compound	space group	system	functional	result
LaRhCuSn2	P4/nmm	-	r2SCAN	number of 3d electrons per copper atom in filled states 9.7; copper 3d band centre (filled states only, Fermi level at zero) -3.11 eV; number of 5s electrons per tin atom in filled states 1.4; tin 5s band centre (filled states only, Fermi level at zero) -7.71 eV; number of 5p electrons per tin atom in filled states 2.8; tin 5p band centre (filled states only, Fermi level at zero) -2.81 eV
Zr2Pd2CuAgIn2	P-4m2	-	r2SCAN	Zr-site V$_{zz}$ -0.93 ×10²¹ V/m²; η of the EFG at Zr 0.02; abs(C$_Q$) for Zr 3.96 MHz; highest nuclear quadrupole resonance frequency of zirconium 1.19 MHz; Cu-site V$_{zz}$ 0.11 ×10²¹ V/m²; η of the EFG at Cu 0.00
BaLa$_2$Ag$_2$In$_2$	R$\bar{3}$m, no. 166	-	r2SCAN	unscreened intraband plasma energy 2.23 eV; unscreened plasma energy (minimum over polarisation directions) 2.05 eV; ħω of the lowest plasmon 10.48 eV; localised surface plasmon Q factor (−ε$_1$/ε$_2$) for 633 nm light 0.12; solar absorptance of an opaque sample 47 %; visible light transmittance of a 10 nm film 27 %
Y3RuIn	Fmmm	99Ru Mössbauer spectrum	r2SCAN	Ru Mössbauer isomer shift with respect to ruthenium metal 0.11 mm/s; ruthenium nuclear quadrupole coupling e²Qq -0.72 mm/s; Ru-site V$_{zz}$ -9.33 ×10²¹ V/m²; η of the EFG at Ru 0.70
Rb$_2$SiSe$_2$S	C2/m, no. 12	-	r²SCAN+rVV10	heat of formation -1.2 eV/atom
RbTi2(PO4)3	R-3c	-	r2SCAN	number of 4p electrons per rubidium atom in filled states 6.0; centroid of the occupied Rb 4p PDOS (E$_{VBM}$ = 0) -8.13 eV; number of 3d electrons per titanium atom in filled states 1.9; centroid of the occupied Ti 3d PDOS (E$_{VBM}$ = 0) -3.90 eV; number of 3p electrons per phosphorus atom in filled states 1.0; centroid of the occupied P 3p PDOS (E$_{VBM}$ = 0) -5.14 eV
full-Heusler Co$_2$CrAl	-	-	r2SCAN	average Co Bader charge -1.30 e; average Cr Bader charge 0.65 e; average Al Bader charge 1.95 e
V$_2$MoAl	P4/mmm, no. 123	-	r2SCAN	heat of formation -0.2 eV/atom